With r2SCAN, we obtain for intermetallic ScPtAuIn in F-43m an electronic density of states N(EF) with SO coupling of 0.43 per eV per atom.

Calculations on NbPt12Ga3 in P4/mmm with r2SCAN yield an electronic density of states N(EF) with SO coupling of 0.46 per eV per atom.

Calculations on cesium copper uranium telluride (CsCuUTe4) in P21/m with r2SCAN+rVV10 yield an electronic density of states N(EF) with SO coupling of 0.18 per eV per atom.

Calculations on palladium gallium antimonide (Pd9Ga2Sb) in P4/mmm with r2SCAN yield an electronic density of states N(EF) with SO coupling of 0.64 per eV per atom.

Calculations on intermetallic In6Bi in R-3 with r2SCAN yield an electronic density of states N(EF) with SO coupling of 0.49 per eV per atom.

Calculations on intermetallic Y3Mg4Pt4 in Immm with r2SCAN yield an electronic density of states N(EF) with SO coupling of 0.45 per eV per atom and a cohesive energy Ec including the spin-orbit interaction of 4.55 eV/atom.

Calculations on Ca3Ir2Al2 in Pbcm with r2SCAN yield an electronic density of states N(EF) with SO coupling of 0.45 per eV per atom and a cohesive energy Ec including the spin-orbit interaction of 4.34 eV/atom.

Calculations on intermetallic Ca2Au2Zn3 in C2/m with r2SCAN yield an electronic density of states N(EF) with SO coupling of 0.43 per eV per atom.

With r2SCAN, we obtain for intermetallic CoIr2 in Cmcm an electronic density of states N(EF) with SO coupling of 0.82 per eV per atom and a cohesive energy Ec including the spin-orbit interaction of 5.78 eV/atom.

With r2SCAN, we obtain for intermetallic Ca2Ag3Au in Cm an electronic density of states N(EF) with SO coupling of 0.34 per eV per atom.

With r2SCAN, we obtain for Y2Ta4Zn3N3 in C2/c an electronic density of states N(EF) with SO coupling of 0.45 per eV per atom and a cohesive energy Ec including the spin-orbit interaction of 5.61 eV/atom.

With r2SCAN, we obtain for intermetallic Ti4Au3Sn2 in C2/m an electronic density of states N(EF) with SO coupling of 0.34 per eV per atom.

With r2SCAN, we obtain for intermetallic Sc6IrZn5 in Cmmm an electronic density of states N(EF) with SO coupling of 0.56 per eV per atom and a cohesive energy Ec including the spin-orbit interaction of 3.70 eV/atom.

Calculations on titanium tantalum niobium carbide (Ti2TaNbC4) in P2/m with r2SCAN yield an electronic density of states N(EF) with SO coupling of 0.30 per eV per atom and a cohesive energy Ec including the spin-orbit interaction of 7.57 eV/atom.

Calculations on intermetallic NbRe in Pm-3m with r2SCAN yield an electronic density of states N(EF) with SO coupling of 0.23 per eV per atom.

Calculations on U2RuPt3Si4 in P-4m2 with r2SCAN yield an electronic density of states N(EF) with SO coupling of 0.37 per eV per atom.

Calculations on Hf3MnRu2 in P4/mmm with r2SCAN yield an electronic density of states N(EF) with SO coupling of 0.36 per eV per atom and a cohesive energy Ec including the spin-orbit interaction of 6.17 eV/atom.

Calculations on intermetallic Y3PdAu2 in P4/mmm with r2SCAN yield an electronic density of states N(EF) with SO coupling of 0.65 per eV per atom.

With r2SCAN, we obtain for tantalum tungsten germanide (TaWGe) in P-62m an electronic density of states N(EF) with SO coupling of 0.30 per eV per atom.

With r2SCAN, we obtain for thallium copper sulfide (TlCu6S4) in I4/mmm an electronic density of states N(EF) with SO coupling of 0.42 per eV per atom.

Calculations on intermetallic Pd2PtZn9 in P-1 with r2SCAN yield an electronic density of states N(EF) with SO coupling of 0.21 per eV per atom.

Calculations on intermetallic Mg2Ir2Al in P4/mbm with r2SCAN yield an electronic density of states N(EF) with SO coupling of 0.16 per eV per atom and a cohesive energy Ec including the spin-orbit interaction of 4.53 eV/atom.

Calculations on calcium protactinium hydride (Ca2PaH8) in Immm with r2SCAN yield an electronic density of states N(EF) with SO coupling of 0.17 per eV per atom.

With r2SCAN, we obtain for silver tantalum selenide (AgTaSe3) in Cmcm an electronic density of states N(EF) with SO coupling of 0.03 per eV per atom.